{"formula": "SnGe4S3Te2", "sg": "R3m", "case": "(11-20) surface, 8.1 Å film", "xc": "HSE06", "CBM depth below vacuum [eV]": 3.8}
{"formula": "VWAl", "sg": "P3m1", "case": "(11-20) surface, 8.7 Å film", "xc": "r²SCAN", "density of states N(E) averaged over approximately EF ± 0.2 eV [states/eV per atom]": 0.846}
{"formula": "CsTaP2O8", "sg": "C2/m, #12", "case": "N substitutional on O (site 2 of 3), on 1 of 24 sublattice sites", "xc": "r²SCAN", "lattice constant a [Å]": 8.724, "lattice parameter b [Å]": 5.255, "unit-cell edge length c [Å]": 8.946, "mean dopant–nearest-neighbour distance [Å]": 1.587, "relative change in mean atomic volume [%]": 0.792}
{"formula": "Y2IrSi", "sg": "C2, #5", "case": "Au substitutional on Ir, on 1 of 7 sublattice sites", "xc": "PBEsol", "substitution energy [eV]": 0.1}
{"formula": "Mg3Ru2Ga3", "sg": "P-62m, #189", "case": "Co substitutional on Ru, on 1 of 6 sublattice sites", "xc": "HSE06", "substitution energy [eV]": 1.3}
{"formula": "Na4MgSi2Se6", "sg": "C2, #5", "case": "neutral antisite Se on the Na sublattice (site 1 of 4), 26-atom host supercell", "xc": "PBEsol", "remark": "doubtful: the moment doesn't fit the electron count, so bands are partly filled on this k-mesh", "M_tot per cell [Bohr magnetons]": 0.834, "maximum atom-resolved spin moment [Bohr magnetons]": 0.330}
{"formula": "Y3Se2S2", "sg": "C2/m, #12", "xc": "BEEF-vdW", "density of states N(E) averaged over approximately EF ± 0.2 eV [states/eV per atom]": 0.266}
{"formula": "PbSnS2", "sg": "P2_1/c, #14", "xc": "r2SCAN+rVV10", "lattice constant a [Å]": 5.947, "lattice parameter b [Å]": 11.50, "unit-cell edge length c [Å]": 5.949}
{"formula": "Ca2RhPd3Ge4", "sg": "P-4m2, #115", "xc": "PET-OMat-S (machine-learned potential)", "compression modulus [GPa]": 91}
{"formula": "Sc5Ru4Rh", "sg": "P4/mmm", "case": "(110) surface, 9.0 Å film", "xc": "optB88-vdW", "E_vac − EF [eV]": 4.3}
{"formula": "Sr3Pb2Nb4O15", "sg": "P3m1, #156", "xc": "HSE06", "ρ [g/cm3]": 6.676, "mean nearest-neighbour distance [Å]": 2.040, "lattice constant a [Å]": 5.669, "unit-cell edge length c [Å]": 11.52, "average distance d_avg from Sr to the 12 nearest atoms [Å]": 2.840}
{"formula": "Ca4PBr5", "sg": "C2/m", "case": "(010) surface, 4.2 Å film", "xc": "r²SCAN", "CBM depth below vacuum [eV]": 2.7}
{"formula": "MgLaAgSi2", "sg": "I-4m2, #119", "xc": "LDA", "density of states N(E) averaged over approximately EF ± 0.4 eV [states/eV per atom]": 0.412}
{"formula": "TaNb2WS8", "sg": "Imm2, #44", "case": "neutral S vacancy (site 3 of 4), 24-atom host supercell", "xc": "HSE06+D3(BJ)", "density of states N(E) averaged over approximately EF ± 0.4 eV [states/eV per atom]": 0.298}
{"formula": "Zr2ZnAl", "case": "slab model of the (010) surface, approximately 8 Å thick, indexed in the ordered unit cell, with Ga on the outermost Al sites", "xc": "r²SCAN", "E_vac − EF [eV]": 3.3}
{"formula": "Ga4NP3", "sg": "R3m, #160", "case": "Si substitutional on P (site 2 of 3), on 1 of 12 sublattice sites", "xc": "rMS-RPBEl", "remark": "doubtful: the moment doesn't fit the electron count, so bands are partly filled on this k-mesh", "M_tot per cell [Bohr magnetons]": 0.646, "maximum atom-resolved spin moment [Bohr magnetons]": 0.103}
{"formula": "Pd4Au", "sg": "Immm, #71", "case": "neutral antisite Pd on the Au sublattice, 35-atom host supercell, Pd-rich regime", "xc": "PBEsol", "defect formation enthalpy ΔHf [eV]": 0.0}
{"formula": "Sc4CSn2", "sg": "I4/mmm", "case": "N substituting for C, 1 in 5", "xc": "r²SCAN", "computed HOMO-LUMO gap [eV]": 0.000}
{"formula": "Mg2Cu3P", "sg": "P6_3/mmc, #194", "case": "Ag substitutional on Mg, on 1 of 12 sublattice sites", "xc": "PET-OMat-S (machine-learned potential)", "substitution energy [eV]": 0.4}
{"formula": "MoFe4", "sg": "P-1, #2", "xc": "r2SCAN+rVV10", "remark": "doubtful", "net spin moment [Bohr magnetons per atom]": 1.8}
{"formula": "CoNi2Sn4", "sg": "C2/m, #12", "xc": "SevenNet-0 (machine-learned potential)", "arithmetic mean of the Voigt and Reuss shear moduli [GPa]": 24.33, "isotropic Young's modulus in the Voigt–Reuss–Hill (VRH) scheme [GPa]": 67.82, "Hill-averaged Poisson ratio": 0.394, "longitudinal acoustic velocity (polycrystalline average) [km s⁻¹]": 4.048, "vt (polycrystal) [km s⁻¹]": 1.693, "Debye characteristic temperature from elastic data [K]": 216.8}
{"formula": "La2Mn2CGe2", "sg": "C2/m, #12", "xc": "r2SCAN-L", "density of states N(E) averaged over approximately EF ± 0.4 eV [states/eV per atom]": 0.933}
{"formula": "ordered Ta0.75Nb0.25W", "sg": "Pmmm, #47", "case": "neutral Ta vacancy (site 1 of 2), 32-atom host supercell", "xc": "HSE03", "density of states N(E) averaged over approximately EF ± 0.4 eV [states/eV per atom]": 0.698}
{"formula": "ordered Ta0.875Nb0.125N", "sg": "P-6m2, #187", "xc": "r²SCAN", "ρ [g/cm3]": 14.40, "mean nearest-neighbour distance [Å]": 2.204, "lattice constant a [Å]": 5.901, "unit-cell edge length c [Å]": 5.626, "average distance d_avg from Nb to the 6 nearest atoms [Å]": 2.223, "average distance d_avg from Ta to the 6 nearest atoms [Å]": 2.207}
{"formula": "Hf3Ti3Ge2Si", "sg": "P-62m", "xc": "r2SCAN+SOC", "density of states N(E) averaged over approximately EF ± 0.2 eV [states/eV per atom]": 0.479}
{"formula": "MgGe2O5", "sg": "C2/c, #15", "xc": "HSE06", "average distance d_avg from Mg to the 5 nearest atoms [Å]": 2.042}
{"formula": "MoPt3Cu2", "sg": "P4/mmm, #123", "xc": "SevenNet-0 (machine-learned potential)", "compression modulus [GPa]": 225}
{"formula": "ordered In0.625Al0.375As", "sg": "P222, #16", "case": "neutral antisite Al on the In sublattice (site 4 of 4), 32-atom host supercell", "xc": "HISS", "computed widest gap in the density of states around EF [eV]": 1.621, "computed HOMO-LUMO gap [eV]": 1.621}
{"formula": "CaCu4Zn2(101)", "sg": "I4/mmm, #139", "case": "3.9 Å slab", "xc": "SOGGA", "remark": "doubtful: it includes the strain energy of another functional's geometry", "γ_surf [J m⁻²]": 1.5}
{"formula": "Pd9Al2Bi", "sg": "P4/mmm, #123", "case": "Cu substitutional on Pd (site 1 of 4), on 1 of 36 sublattice sites", "xc": "HSE12s", "density of states N(E) averaged over approximately EF ± 0.4 eV [states/eV per atom]": 0.352}
{"formula": "CaMgScIn", "sg": "F-43m, #216", "xc": "HISS", "density of states N(E) averaged over approximately EF ± 0.4 eV [states/eV per atom]": 0.452}
{"formula": "Li6CuB4O10", "sg": "P1, #1", "case": "neutral Li vacancy (site 2 of 6), 42-atom supercell, elemental reference states", "xc": "AM05", "remark": "doubtful: it includes the strain energy of another functional's geometry", "defect formation enthalpy ΔHf [eV]": 2.6}